Simulation summary

complex formation step N2H4 + [In(H2O)6]³⁺ ⇌ [In(N2H5)(OH)(H2O)4]³⁺ + H2O in aqueous medium, ligand, in any protonation state: hydrazine
functional: PBE0-D3(BJ)/SMD//B3LYP-D4 with 12 explicit outer waters
remark: the same calculation in ωB97M-V/SMD missed its lab check; the method's mean absolute error on like measurements is 2.2 log units
log10 of the stability constant at 25 °C: 1.8

complex formation step NH3 + [Ir(NH3)3(H2O)3]³⁺ ⇌ [Ir(NH3)4(H2O)2]³⁺ + H2O in aqueous medium
functional: DLPNO-CCSD(T)/CBS//B3LYP-D4 plus ωB97M-V/SMD solvation with no outer waters
remark: the same calculation in ωB97M-V/SMD missed its lab check; the method's mean absolute error on like measurements is 9.5 log units
log10 of the stability constant at 25 °C: 12.6

[FeCl(H2O)5]⁺(aq) + Cl⁻(aq) ⇌ [FeCl2(H2O)4](aq) + H2O
functional: PBE0-D3(BJ)/SMD//B3LYP-D4 with no outer waters
remark: the same calculation in ωB97M-V/SMD missed its lab check; the method's mean absolute error on like measurements is 8.8 log units
log10 of the stability constant at 25 °C: 5.7

substitution of H2PO4⁻ for H2O in aqueous [Co(H2O)6]³⁺ to form [Co(H2PO4)(H2O)5]²⁺, ligand, in any protonation state: phosphate
functional: ωB97M-V/SMD//B3LYP-D4 with no outer waters
remark: this method missed its lab check; the method's mean absolute error on like measurements is 8.1 log units
log10 of the stability constant at 25 °C: 12.2
standard molar Gibbs energy of reaction at 25 °C: -69.7 kJ/mol

aqueous-phase conversion of [In(H2O)6]³⁺ to [In(C4H4O5)(H2O)3]⁺ by uptake of C4H4O5²⁻ and loss of 3 H2O, ligand, in any protonation state: L-malate
functional: r2SCAN-D4/SMD//B3LYP-D4 with 12 explicit outer waters
remark: the same calculation in ωB97M-V/SMD missed its lab check; the method's mean absolute error on like measurements is 1.9 log units
log10 of the stability constant at 25 °C: 9.5

aqueous-phase conversion of [Fe(H2O)6]³⁺ to [Fe(H2P2O7)(H2O)4]⁺ by uptake of H2P2O7²⁻ and loss of 2 H2O, ligand, in any protonation state: pyrophosphate
functional: r2SCAN-D4/SMD//B3LYP-D4 with 12 explicit outer waters
remark: the same calculation in ωB97M-V/SMD missed its lab check; the method's mean absolute error on like measurements is 1.9 log units
log10 of the stability constant at 25 °C: 6.7

the aqueous equilibrium [Mg(H2O)6]²⁺ + SO4²⁻ ⇌ [Mg(SO4)(H2O)5] + H2O, ligand, in any protonation state: sulfate
functional: PBE0-D3(BJ)/SMD//B3LYP-D4 with 12 explicit outer waters
remark: the same calculation in ωB97M-V/SMD missed its lab check; the method's mean absolute error on like measurements is 2.2 log units
log10 of the stability constant at 25 °C: 4.1

aqueous-phase ligand substitution [Ca(H2O)9]²⁺ + H3SiO4⁻ → [Ca(H3SiO4)(H2O)6]⁺ + 3 H2O, ligand, in any protonation state: silicate
functional: PBE0-D3(BJ)/SMD//B3LYP-D4 with no outer waters
remark: the same calculation in ωB97M-V/SMD missed its lab check; the method's mean absolute error on like measurements is 8.8 log units
log10 of the stability constant at 25 °C: 10.9

complexation equilibrium [Co(H2O)6]²⁺ + CHO2⁻ ⇌ [Co(CHO2)(H2O)5]⁺ + H2O in water, ligand, in any protonation state: formate
functional: r2SCAN-D4/SMD//B3LYP-D4 with no outer waters
remark: the same calculation in ωB97M-V/SMD missed its lab check; the method's mean absolute error on like measurements is 8.8 log units
log10 of the stability constant at 25 °C: 7.1

reaction [Cr(H2O)6]³⁺ + C5H7O2⁻ ⇌ [Cr(C5H7O2)(H2O)4]²⁺ + 2 H2O in aqueous solution, ligand, in any protonation state: acetylacetonate
functional: r2SCAN-D4/SMD//B3LYP-D4 with no outer waters
remark: the same calculation in ωB97M-V/SMD missed its lab check; the method's mean absolute error on like measurements is 8.8 log units
log10 of the stability constant at 25 °C: 28.4

[Ru(H2O)6]³⁺(aq) + H2P2O7²⁻(aq) ⇌ [Ru(H2P2O7)(H2O)5]⁺(aq) + H2O, ligand, in any protonation state: pyrophosphate
functional: r2SCAN-D4/SMD//B3LYP-D4 with no outer waters
remark: the same calculation in ωB97M-V/SMD missed its lab check; the method's mean absolute error on like measurements is 8.8 log units
log10 of the stability constant at 25 °C: 22.0

the aqueous equilibrium [TiF(H2O)5]²⁺ + F⁻ ⇌ [TiF2(H2O)4]⁺ + H2O
functional: ωB97M-V/SMD//B3LYP-D4 with 12 explicit outer waters
remark: this method missed its lab check; the method's mean absolute error on like measurements is 1.8 log units
log10 of the stability constant at 25 °C: 5.4
standard molar Gibbs energy of reaction at 25 °C: -30.7 kJ/mol

complexation reaction [MnF2(H2O)4] + F⁻ ⇌ [MnF3(H2O)3]⁻ + H2O in aqueous solution
functional: ωB97M-V/SMD//B3LYP-D4 with no outer waters
remark: this method missed its lab check; the method's mean absolute error on like measurements is 8.1 log units
log10 of the stability constant at 25 °C: 8.4
standard molar Gibbs energy of reaction at 25 °C: -47.9 kJ/mol

the aqueous equilibrium [CoF(H2O)5]²⁺ + F⁻ ⇌ [CoF2(H2O)4]⁺ + H2O
functional: r2SCAN-D4/SMD//B3LYP-D4 with no outer waters
remark: the same calculation in ωB97M-V/SMD missed its lab check; the method's mean absolute error on like measurements is 8.8 log units
log10 of the stability constant at 25 °C: 20.0

[PdCl(H2O)3]⁺(aq) + Cl⁻(aq) ⇌ [PdCl2(H2O)2](aq) + H2O
functional: PBE0-D3(BJ)/SMD//B3LYP-D4 with no outer waters
remark: the same calculation in ωB97M-V/SMD missed its lab check; the method's mean absolute error on like measurements is 8.8 log units
log10 of the stability constant at 25 °C: 14.9

the aqueous equilibrium [Al(C5H7O2)(H2O)4]²⁺ + C5H7O2⁻ ⇌ [Al(C5H7O2)2(H2O)2]⁺ + 2 H2O, ligand, in any protonation state: acetylacetonate
functional: PBE0-D3(BJ)/SMD//B3LYP-D4 with 12 explicit outer waters
remark: the same calculation in ωB97M-V/SMD missed its lab check; the method's mean absolute error on like measurements is 2.2 log units; a structure keeps a stray imaginary mode
log10 of the stability constant at 25 °C: 8.8

aqueous-phase ligand substitution [Ni(H2O)6]²⁺ + C5HF6O2⁻ → [Ni(C5HF6O2)(H2O)4]⁺ + 2 H2O, ligand, in any protonation state: hexafluoroacetylacetonate
functional: PBE0-D3(BJ)/SMD//B3LYP-D4 with 12 explicit outer waters
remark: the same calculation in ωB97M-V/SMD missed its lab check; the method's mean absolute error on like measurements is 2.2 log units
log10 of the stability constant at 25 °C: 8.6

complexation reaction [SiF4(H2O)2] + F⁻ ⇌ [SiF5(H2O)]⁻ + H2O in aqueous solution
functional: r2SCAN-D4/SMD//B3LYP-D4 with 12 explicit outer waters
remark: the same calculation in ωB97M-V/SMD missed its lab check; the method's mean absolute error on like measurements is 1.9 log units
log10 of the stability constant at 25 °C: 4.6

ligand exchange [CeCl(H2O)7]³⁺ + Cl⁻ → [CeCl2(H2O)6]²⁺ + H2O in water
functional: ωB97M-V/SMD//B3LYP-D4 with no outer waters
remark: this method missed its lab check; the method's mean absolute error on like measurements is 8.1 log units
log10 of the stability constant at 25 °C: 10.1
standard molar Gibbs energy of reaction at 25 °C: -57.4 kJ/mol

aqueous-phase ligand substitution [Pd(H2O)4]²⁺ + C5H7O2⁻ → [Pd(C5H7O2)(H2O)2]⁺ + 2 H2O, ligand, in any protonation state: acetylacetonate
functional: ωB97M-V/SMD//B3LYP-D4 with no outer waters
remark: this method missed its lab check; the method's mean absolute error on like measurements is 8.1 log units; a structure keeps a stray imaginary mode
log10 of the stability constant at 25 °C: 27.2
standard molar Gibbs energy of reaction at 25 °C: -155.1 kJ/mol

binding of C8H4O4²⁻ to [Zn(H2O)6]²⁺ yielding [Zn(C8H4O4)(H2O)5] + H2O in aqueous solution, ligand, in any protonation state: phthalate
functional: ωB97M-V/SMD//B3LYP-D4 with 12 explicit outer waters
remark: this method missed its lab check; the method's mean absolute error on like measurements is 1.8 log units
log10 of the stability constant at 25 °C: 4.7
standard molar Gibbs energy of reaction at 25 °C: -26.7 kJ/mol

[Ga(C3H2O4)(H2O)4]⁺(aq) + C3H2O4²⁻(aq) ⇌ [Ga(C3H2O4)2(H2O)2]⁻(aq) + 2 H2O, ligand, in any protonation state: malonate
functional: r2SCAN-D4/SMD//B3LYP-D4 with 12 explicit outer waters
remark: the same calculation in ωB97M-V/SMD missed its lab check; the method's mean absolute error on like measurements is 1.9 log units
log10 of the stability constant at 25 °C: 7.6

the aqueous equilibrium [AlF3(H2O)3] + F⁻ ⇌ [AlF4(H2O)2]⁻ + H2O
functional: ωB97M-V/SMD//B3LYP-D4 with 12 explicit outer waters
remark: this method missed its lab check; the method's mean absolute error on like measurements is 1.8 log units
log10 of the stability constant at 25 °C: 3.3
standard molar Gibbs energy of reaction at 25 °C: -18.7 kJ/mol

aqueous-phase ligand substitution [Ga(C2H4NO2)(H2O)4]²⁺ + C2H4NO2⁻ → [Ga(C2H4NO2)2(H2O)2]⁺ + 2 H2O, ligand, in any protonation state: glycinate
functional: ωB97M-V/SMD//B3LYP-D4 with 12 explicit outer waters plus a DLPNO-CCSD(T) correction found without them
remark: the same calculation in ωB97M-V/SMD missed its lab check; the method's mean absolute error on like measurements is 2.3 log units
log10 of the stability constant at 25 °C: 10.5

complexation equilibrium [Ru(H2O)6]²⁺ + C6H4N3⁻ ⇌ [Ru(C6H4N3)(H2O)5]⁺ + H2O in water, ligand, in any protonation state: benzotriazole
functional: r2SCAN-D4/SMD//B3LYP-D4 with no outer waters
remark: the same calculation in ωB97M-V/SMD missed its lab check; the method's mean absolute error on like measurements is 8.8 log units
log10 of the stability constant at 25 °C: 21.1

complex formation step C6H5N3 + [Ru(H2O)6]³⁺ ⇌ [Ru(C6H5N3)(H2O)5]³⁺ + H2O in aqueous medium, ligand, in any protonation state: benzotriazole
functional: r2SCAN-D4/SMD//B3LYP-D4 with 12 explicit outer waters
remark: the same calculation in ωB97M-V/SMD missed its lab check; the method's mean absolute error on like measurements is 1.9 log units; a structure keeps a stray imaginary mode
log10 of the stability constant at 25 °C: 4.9

complex formation equilibrium [Ga(H2O)6]³⁺ + C2H6O2 ⇄ [Ga(C2H6O2)(H2O)4]³⁺ + 2 H2O in aqueous medium, ligand, in any protonation state: ethylene glycol
functional: r2SCAN-D4/SMD//B3LYP-D4 with no outer waters
remark: the same calculation in ωB97M-V/SMD missed its lab check; the method's mean absolute error on like measurements is 8.8 log units
log10 of the stability constant at 25 °C: -1.0

[AuCl2(H2O)2]⁺(aq) + Cl⁻(aq) ⇌ [AuCl3(H2O)](aq) + H2O
functional: LC-ωPBE-D3(BJ)/SMD//B3LYP-D4 with no outer waters
remark: the same calculation in ωB97M-V/SMD missed its lab check; the method's mean absolute error on like measurements is 8.8 log units
log10 of the stability constant at 25 °C: 19.3

reaction of [Ni(NH3)4(H2O)2]²⁺ with NH3 in water to give [Ni(NH3)5(H2O)]²⁺ and H2O
functional: PBE0-D3(BJ)/SMD//B3LYP-D4 with 12 explicit outer waters
remark: the same calculation in ωB97M-V/SMD missed its lab check; the method's mean absolute error on like measurements is 2.2 log units
log10 of the stability constant at 25 °C: 4.4

aqueous equilibrium [Cu(H2O)4]⁺ + C10H12N2O8⁴⁻ ⇌ [Cu(C10H12N2O8)(H2O)]³⁻ + 3 H2O, ligand, in any protonation state: ethylenediaminetetraacetate
functional: PBE0-D3(BJ)/SMD//B3LYP-D4 with 12 explicit outer waters
remark: the same calculation in ωB97M-V/SMD missed its lab check; the method's mean absolute error on like measurements is 2.2 log units
log10 of the stability constant at 25 °C: 18.7

aqueous-phase ligand substitution [Ni(H2O)6]²⁺ + C6H8N3O2⁻ → [Ni(C6H8N3O2)(H2O)3]⁺ + 3 H2O, ligand, in any protonation state: L-histidinate
functional: LC-ωPBE-D3(BJ)/SMD//B3LYP-D4 with no outer waters
remark: the same calculation in ωB97M-V/SMD missed its lab check; the method's mean absolute error on like measurements is 8.8 log units
log10 of the stability constant at 25 °C: 25.5

binding of HPO4²⁻ to [Zn(H2O)6]²⁺ yielding [Zn(HPO4)(H2O)5] + H2O in aqueous solution, ligand, in any protonation state: phosphate
functional: ωB97M-V/SMD//B3LYP-D4 with 12 explicit outer waters
remark: this method missed its lab check; the method's mean absolute error on like measurements is 1.8 log units
log10 of the stability constant at 25 °C: 5.0
standard molar Gibbs energy of reaction at 25 °C: -28.6 kJ/mol